{"formula": "CsAlTe₂", "sg": "I4/mcm", "xc": "r2SCAN", "hole mass (harmonic mean over directions) [m_e]": 0.615}
{"formula": "Cu2Al2Se2TeS", "sg": "P1", "xc": "MS2", "hole mass (harmonic mean over directions) [m_e]": 0.471}
{"formula": "Ge₃S₂I₂", "sg": "C2/m", "case": "2D sheet, 1-layer", "xc": "r2SCAN", "remark": "doubtful", "hole mass (harmonic mean over directions) [m_e]": 0.126}
{"formula": "WSSe", "sg": "P-6m2", "xc": "rev-vdW-DF2", "hole mass (harmonic mean over directions) [m_e]": 0.770}
{"formula": "CdSn₂O₂Br₂", "sg": "C2/m", "xc": "r²SCAN+rVV10", "hole mass (harmonic mean over directions) [m_e]": 1.052}
{"formula": "Cs₂AlHF₄", "sg": "P4/mmm", "xc": "MGGAC", "remark": "doubtful", "hole mass (harmonic mean over directions) [m_e]": 4.406}
{"formula": "Ba3SeTe2", "sg": "P-3m1", "xc": "LDA", "hole mass (harmonic mean over directions) [m_e]": 0.401}
{"formula": "SnPt₃S₄Se₄", "sg": "Cm", "xc": "rVV10", "remark": "doubtful: the gap is so narrow that the bands may be inverted", "hole mass (harmonic mean over directions) [m_e]": 0.425}
{"formula": "In₂SSe₂", "sg": "C2/m", "xc": "HSE06+D3(BJ)", "remark": "doubtful", "hole mass (harmonic mean over directions) [m_e]": 0.715}
{"formula": "Cs₂RbMnO₄", "sg": "Imm2", "xc": "GAM", "remark": "doubtful", "hole mass (harmonic mean over directions) [m_e]": 4.853}
{"formula": "Ga2S5", "sg": "C2/m", "xc": "rev-vdW-DF2", "hole mass (harmonic mean over directions) [m_e]": 0.925, "shear modulus (Hill average) [GPa]": 15.44, "Young's modulus (Hill average) [GPa]": 38.28, "highest zone-centre vibration of the computed cell [cm⁻¹]": 399.2, "Poisson's ratio (Hill average)": 0.239}
{"formula": "K2TlFeO4", "sg": "I-4", "xc": "r2SCAN", "remark": "not the ground state", "hole mass (harmonic mean over directions) [m_e]": 0.756, "elastic constant C11 [GPa]": 113.7, "elastic constant C12 [GPa]": 40.60, "elastic constant C13 [GPa]": 41.43, "elastic constant C33 [GPa]": 40.48, "elastic constant C44 [GPa]": 22.47}
{"formula": "TlCdF₂Br", "sg": "P4mm", "xc": "LDA", "hole mass (harmonic mean over directions) [m_e]": 1.505}
{"formula": "Al₅PAsSb₃", "sg": "R3m", "xc": "mTASK", "hole mass (harmonic mean over directions) [m_e]": 0.281}
{"formula": "Bi₂Sb₂S₃Te₃", "sg": "Pm", "xc": "r²SCAN+D3(BJ)", "hole mass (harmonic mean over directions) [m_e]": 0.215}
{"formula": "ordered GaP₀.₂As₀.₈", "sg": "I-4m2", "xc": "SCAN+rVV10", "hole mass (harmonic mean over directions) [m_e]": 0.113}
{"formula": "Cs₄RbCuSb₂", "sg": "R-3m", "xc": "r²SCAN+SOC", "hole mass (harmonic mean over directions) [m_e]": 1.089}
{"formula": "InSc₂AlO₆", "sg": "Cm", "xc": "r2SCAN", "hole mass (harmonic mean over directions) [m_e]": 3.319}
{"formula": "B₄As₃P", "sg": "P-43m", "xc": "GFN1-xTB (tight binding)", "hole mass (harmonic mean over directions) [m_e]": 0.207, "shear modulus (Hill average) [GPa]": 129.8, "Young's modulus (Hill average) [GPa]": 305.1, "highest zone-centre vibration of the computed cell [cm⁻¹]": 721.9, "energy of mixing from BP and BAs in the F-43m structure [meV/atom]": 9.453, "Poisson's ratio (Hill average)": 0.175}
{"formula": "MgI2", "sg": "P3m1", "case": "sheet, 1 layer", "xc": "optB86b-vdW", "hole mass (harmonic mean over directions) [m_e]": 0.606}
{"formula": "SrO3", "sg": "Aea2", "xc": "r²SCAN+D3(BJ)", "hole mass (harmonic mean over directions) [m_e]": 2.068}
{"formula": "BaSiSe3", "sg": "C2/m", "xc": "vdW-DF3-opt1", "remark": "doubtful", "hole mass (harmonic mean over directions) [m_e]": 1.081}
{"formula": "Cu2Bi2O2SSe", "sg": "P4mm", "xc": "rVV10", "remark": "doubtful", "hole mass (harmonic mean over directions) [m_e]": 0.675}
{"formula": "In₂Al₂GaP₄As", "sg": "Imm2", "xc": "PBEsol+D3(BJ)", "hole mass (harmonic mean over directions) [m_e]": 0.327}